Simulation summary

With DFT-r2SCAN, we obtain for B11 TiAu (at 600 K) (remark: metallic, and in good metals electrons carry most of the heat; by r2SCAN, their part is 46 W/(m K) at 300 K; the lattice part leaves out scattering by electrons, so may be too high) a κ_L along a of 5.3 W/m·K, a κ_L,b of 5.3 W/m·K and a c-axis lattice thermal conductivity of 4.0 W/m·K.